1. La₆Ge₂PTe₃ (C2/m): r2SCAN+rVV10 E_F-referenced center of mass of the occupied Te 5p partial DOS -3.40 eV
2. VIr₃Al₂ (P4/mmm): r²SCAN number of electrons in occupied 3d states per V atom 3.8, E_F-referenced center of mass of the occupied V 3d partial DOS -2.35 eV, number of electrons in occupied 5d states per Ir atom 8.1, E_F-referenced center of mass of the occupied Ir 5d partial DOS -3.61 eV, number of electrons in occupied 3p states per Al atom 2.2, E_F-referenced center of mass of the occupied Al 3p partial DOS -5.16 eV
3. Sr₄InBi (Pmmn): r²SCAN number of electrons in occupied 5s states per In atom 1.6, E_F-referenced center of mass of the occupied In 5s partial DOS -5.00 eV, number of electrons in occupied 5p states per In atom 3.8, E_F-referenced center of mass of the occupied In 5p partial DOS -0.83 eV, number of electrons in occupied 6s states per Bi atom 1.9, E_F-referenced center of mass of the occupied Bi 6s partial DOS -10.97 eV
4. CaRhSn (P-62m): r²SCAN mean Bader effective charge Q_B of Ca 1.35 e, mean Bader effective charge Q_B of Rh -1.28 e, mean Bader effective charge Q_B of Sn -0.07 e
5. Nb₂V₃W (R3̄m): r²SCAN real part of the dielectric constant at a wavelength of 633 nm 4.9, imaginary part of the dielectric constant at a wavelength of 633 nm 38
6. ordered In₀.₇₅Al₀.₂₅Sb (I4̄2m): r2SCAN+rVV10 shifted to the HSE06 gap ordinary refractive index at 589 nm 5.04, RI at 589 nm (along c) 4.97
7. 2H-LiTaS₂ (P6₃/mmc): r²SCAN density of states effective mass for electrons 1.8 m₀, effective density of states at the conduction band edge at 300 K 5.9e+19 cm^-3, energy separation between the two lowest conduction bands 0.55 eV, effective mass (holes) 0.57 m₀, density-of-states mass m_d* for holes 0.57 m₀, N_v at 300 K 1.1e+19 cm^-3
8. Sr₂GdCu₂GaO₇ (Ima2): r²SCAN effective mass of holes in the b direction 0.34 m₀, hole effective mass along c 0.51 m₀
9. Li₂MoBr₆ (R3̄): r2SCAN+U+rVV10 mean Bader effective charge Q_B of Li 0.91 e, mean Bader effective charge Q_B of Mo 1.73 e, mean Bader effective charge Q_B of Br -0.59 e
10. orthorhombic zinc tantalate: r²SCAN Pugh ratio (K/G) 2.56, longitudinal wave speed c_L 5.70 km/s, shear wave velocity 2.89 km/s, Debye-averaged speed of sound 3.24 km/s, Debye temp. 429 K, κ_ph,min 1.3 W m-1 K-1
11. C₅NCl₅ (Pc): r²SCAN bandgap (r2SCAN, SOC not included) 3.55 eV
12. BaSr3Mg8 (P3m1): r²SCAN perceptual lightness L* 85, CIELAB a* 7, b* 4, C* (CIELAB color) 8
13. MnSnGeO₅ (C2/c): r2SCAN+U effective mass of electrons 0.32 m₀
14. Ca2Ni3RuAs4 (P-4m2): r²SCAN ρλ product along the least favorable axis 47.9 ×10⁻¹⁶ Ω m², current spin polarization -9 %
15. LaRuPd₂Al₄ (R3̄m): r²SCAN mean Bader effective charge Q_B of La 1.35 e, mean Bader effective charge Q_B of Ru -2.59 e, mean Bader effective charge Q_B of Pd -2.21 e, mean Bader effective charge Q_B of Al 1.42 e
16. C₁₃H₁₉NO₃ (P2₁): r2SCAN+rVV10 average Bader volume of C 8.8 Å3, average Bader volume of H 6.0 Å3, average Bader volume of O 15.0 Å3, average Bader volume of N 9.7 Å3
17. LaAgSn2Se4 (P2/m): r2SCAN+rVV10 normalized first moment of the occupied Sn 5s projected density of states about the VBM -6.01 eV, number of electrons in occupied 5p states per Sn atom 1.6, number of electrons in occupied 4p states per Se atom 4.6, normalized first moment of the occupied Se 4p projected density of states about the VBM -3.15 eV
18. CaNiGe (C2/m): r²SCAN plasma frequency 3.41 eV, root-mean-square Fermi velocity 4.21 ×10⁵ m/s, product of resistivity and mean free path 19.8 ×10⁻¹⁶ Ω m², lowest plasma frequency ω_p 2.70 eV, Drude plasma energy (maximum over directions) 4.08 eV, ρ × λ (best axis) 14.3 ×10⁻¹⁶ Ω m²
19. Np₂Ir₃Zn (R3̄m): r²SCAN μ_Np 3.54 μB, μ_Ir -0.25 μB
20. Y₃IrIn₃Si₂ (P6̄2m): r²SCAN elastic constant C11 167 GPa, elastic constant C12 52.3 GPa, elastic constant C13 63.0 GPa, elastic constant C33 173 GPa, elastic constant C44 79.7 GPa
21. Sr₂ScAsO₆ (Fm3̄m): r²SCAN number of electrons in occupied 2p states per O atom 5.1, normalized first moment of the occupied O 2p projected density of states about the VBM -2.33 eV
22. CeHO (R3̄m): r2SCAN shifted to the HSE06 gap zero-frequency electronic refractive index 2.19, electronic part of the relative permittivity (ε_el) 4.80, RI at 589 nm 2.46, long-wavelength Δn 0.044, optical anisotropy Δn (589 nm) 0.122, photon energy hν at the 1 per micron onset of direct absorption 2.52 eV
23. EuNpO₃ (Pnma): r²SCAN calculated minimum vertical gap between the valence and conduction bands 0.25 eV, calculated band gap with SOC 0.08 eV
24. CaAuGe (Imm2): r²SCAN total DOS at the Fermi energy calculated with SOC 0.26 per eV per atom